First-principles data

formula  space group  functional  lanthanum 5d occupation number per atom  barycentre of the filled part of the La 5d band referenced to the Fermi energy [eV]  lanthanum 4f occupation number per atom  barycentre of the filled part of the La 4f band referenced to the Fermi energy [eV]  yttrium 4d occupation number per atom  barycentre of the filled part of the Y 4d band referenced to the Fermi energy [eV]
tetragonal MgY2La  P4mm, tetragonal  r²SCAN  2.6  -1.04  0.1  -0.59  2.1  -0.92